Crystal & Symmetry & Method & Sb–neighbour distance averaged over the 12 closest atoms [Å] & Sn–neighbour distance averaged over the 12 closest atoms [Å] \\
\hline
monoclinic nickel tin antimonide (Ni10SnSb) & C2/m & r2SCAN & 2.585 & 2.592 \\